Calculated properties

* H2 K1 N1 (P2_1/m, #11): r2SCAN meta-GGA average nearest-neighbor distance around K (CN = 11) 2.863 angstrom
* KNaH4N2 (Pm): r2SCAN meta-GGA average nearest-neighbor distance around K (CN = 11) 2.814 angstrom, average nearest-neighbor distance around Na (CN = 11) 2.813 angstrom